Simulation summary

Calculations on MnHg₂F₆ [Pca2₁, No. 29] with r²SCAN+U+rVV10 (remark: the magnetic order is undecided) yield a net moment of 0.00 μB per atom.

With r²SCAN, we obtain for AlSi₆ [Cmmm, No. 65] a net moment of 0.00 μB per atom.

Calculations on ZrGe₇ [Pmma, No. 51] with r²SCAN yield a net moment of 0.00 μB per atom.

Calculations on Ga₂Se [P2₁/c, No. 14] with r²SCAN+rVV10 yield a net moment of 0.00 μB per atom.

Calculations on Zn₅PdCo₄ [P2₁, No. 4] with GGA-PBEsol yield a net moment of 0.47 μB per atom.

Calculations on Zr2TiN4 [P21/m] with r²SCAN yield a net moment of 0.00 μB per atom.

With r²SCAN, we obtain for In₂SrGe₆As₂ [P-3m1, No. 164] a net moment of 0.00 μB per atom.

Calculations on AlPtZrLi [F-43m, No. 216] with r²SCAN yield a net moment of 0.00 μB per atom.

With r²SCAN+rVV10, we obtain for SnGd₂O₄ [Immm, No. 71] a net moment of 0.00 μB per atom.

With r²SCAN, we obtain for MnCr6VTe12 [P312] a net moment of 1.21 μB per atom.

Calculations on NiFeAl2S5 [C2] with r²SCAN+rVV10 yield a net moment of 0.00 μB per atom.

Calculations on Ga₂BeTe₂ [I4₁/amd, No. 141] with r²SCAN+rVV10 yield a net moment of 0.00 μB per atom.

With r²SCAN+U, we obtain for Mo₄AlLiO₈ [Pmc2₁, No. 26] a net moment of 0.00 μB per atom.

With r²SCAN+rVV10, we obtain for Bi2Sb [P-3m1] a net moment of 0.00 μB per atom.

Calculations on BiCd2Cl7 [P21] with rev-vdW-DF2 yield a net moment of 0.00 μB per atom.

Calculations on AuCuGeSe₃ [I222, No. 23] with r²SCAN+rVV10 yield a net moment of 0.00 μB per atom.

Calculations on Al2BN3 [C2] with r²SCAN yield a net moment of 0.00 μB per atom.

With r²SCAN+rVV10, we obtain for Al₂Se₃ [P3m1, No. 156] a net moment of 0.00 μB per atom.

With r²SCAN, we obtain for Ni2CoSe6 [Pbca] a net moment of 0.00 μB per atom.

With r²SCAN+U, we obtain for VZn₃O₅ [I4₁/a, No. 88] (remark: the magnetic order is undecided) a net moment of 0.11 μB per atom.

Calculations on corundum-type Ti₂O₃ with HSE yield a net moment of 0.00 μB per atom.

With r²SCAN+rVV10, we obtain for Zn2SnO4(CO2) [R-3m] a net moment of 0.00 μB per atom.

With r²SCAN, we obtain for CuNiV₂ [P4₂/mmc, No. 131] a net moment of 0.00 μB per atom.

Calculations on Al₄LaSi₃ [Cmcm, No. 63] with GGA-PBEsol yield a net moment of 0.00 μB per atom.

Calculations on Y₂Sr₂Se₅ [Pnnm, No. 58] with r²SCAN+rVV10 yield a net moment of 0.00 μB per atom.

With HSE, we obtain for Li₄MnO₆ [R3c, No. 161] a net moment of 0.00 μB per atom.

Calculations on VNi₃O₅ [P2₁/m, No. 11] with r²SCAN+U yield a net moment of 0.33 μB per atom.

Calculations on InIrSr [P4/nmm, No. 129] with r²SCAN yield a net moment of 0.00 μB per atom.

Calculations on Y2ZnAs2Se [Pnma] with r²SCAN+rVV10 yield a net moment of 0.00 μB per atom.

Calculations on WSc₂MgTe₆ [P1, No. 1] with r²SCAN+rVV10 yield a net moment of 0.00 μB per atom.

Calculations on Li2MoTe3 [Pc] with r²SCAN yield a net moment of 0.00 μB per atom.

With r²SCAN, we obtain for Co₂FeMn [Fm-3m, No. 225] a net moment of 2.27 μB per atom.